| Crystal | Method | Remark | Result |
|---|---|---|---|
| GaAs, doped with 10^17.9 cm⁻³ Zn, grown at 1000 °C with anion share 0.94 and 10^−1.5 bar of hydrogen, annealed at 425 °C | Our DFT code (r2SCAN) | - | log10 of the free hole concentration p in cm⁻³ 17.81; log10(compensating charge concentration [cm^-3]) 16.66; log10 of the solubility limit in cm⁻³ 20.55; supersaturation expressed as a chemical potential difference -1.27 eV |
| BP doped to 10^18 atoms/cm³ with beryllium and to 10^16 atoms/cm³ with oxygen (grown at 1100 °C, anion share 1) | VASP (PBEsol) | - | log10 of the free hole concentration p in cm⁻³ 17.83; log10(compensating charge concentration [cm^-3]) 15.31 |
| SnS–SnSe alloy (10% SnSe) doped with Li to 10^19.42 cm⁻³, grown at 400 °C, anion share 1 and a hydrogen partial pressure of 10^−1.5 bar, with a post-growth anneal at 400 °C | Our DFT code (r2SCAN) | hydrogen from H2 or its compound with the anion, whichever gives it the lower chemical potential | log10 of the free hole concentration p in cm⁻³ 19.83; log10(compensating charge concentration [cm^-3]) 12.03; log10 of the solubility limit in cm⁻³ 20.32; supersaturation expressed as a chemical potential difference -0.237 eV |
| ZnTe, doped with 10^19.22 cm⁻³ Ag, grown at 1000 °C with anion share 1 | VASP (PBEsol) | - | log10 of the free hole concentration p in cm⁻³ 19.60; log10 of the solubility limit in cm⁻³ 20.66; supersaturation expressed as a chemical potential difference -0.606 eV |
| Ge with 5% Si, doped with 10^19.9 cm⁻³ Ga, grown at 700 °C | VASP (PBEsol) | - | log10 of the free hole concentration p in cm⁻³ 19.90 |
| crystal of GaAs with beryllium doping of 10^19.08 per cm³, thermally annealed at 475 °C following 800 °C growth at anion share 0.7 under hydrogen at 10^−1 bar | VASP (PBEsol with hybrid band edges) | - | log10 of the free hole concentration p in cm⁻³ 19.08; acceptor level measured from the valence-band edge 0.0202 eV; log10(compensating charge concentration [cm^-3]) 16.48; supersaturation expressed as a chemical potential difference -0.496 eV |
| Nb-doped (10^20.7 cm⁻³) WSe2 alloyed with 30% WS2 and grown at 950 °C with an anion share of 0.9 | Our DFT code (r2SCAN) | - | log10 of the free hole concentration p in cm⁻³ 20.70; acceptor level measured from the valence-band edge 0.0905 eV; supersaturation expressed as a chemical potential difference -0.0135 eV |
| P-doped (10^19.3 cm⁻³) ZnTe alloyed with 5% CdTe and grown at 1000 °C with an anion share of 0.2 | VASP (PBEsol) | - | log10 of the free hole concentration p in cm⁻³ 19.31; log10(compensating charge concentration [cm^-3]) 14.92; supersaturation expressed as a chemical potential difference -0.557 eV |
| 4H polytype of SiC containing 10^17.5 Al dopant atoms/cm³ after growth at 1200 °C in a 10^−1 bar hydrogen ambient with anion share 1 | VASP (PBEsol) | hydrogen from H2 or its compound with the anion, whichever gives it the lower chemical potential | log10 of the free hole concentration p in cm⁻³ 17.09; supersaturation expressed as a chemical potential difference -0.976 eV |
| WS2–MoS2 alloy (20% MoS2) doped with Ta to 10^20.56 cm⁻³, grown at 1100 °C, anion share 0.6 and a hydrogen partial pressure of 10^−4 bar, with a post-growth anneal at 675 °C | HSE06 defect energies with mass action | hydrogen from H2 or its compound with the anion, whichever gives it the lower chemical potential | log10 of the free hole concentration p in cm⁻³ 20.56; supersaturation expressed as a chemical potential difference -0.144 eV |
| Ge, doped with 10^20.22 cm⁻³ Ga, grown at 900 °C | Our DFT code (r2SCAN) | - | log10 of the free hole concentration p in cm⁻³ 20.22; supersaturation expressed as a chemical potential difference -0.604 eV |
| cubic BN, doped with 10^18.7 cm⁻³ Be, grown at 1700 °C with anion share 1 | Our DFT code (r2SCAN) | - | log10 of the free hole concentration p in cm⁻³ 18.01; supersaturation expressed as a chemical potential difference -0.854 eV |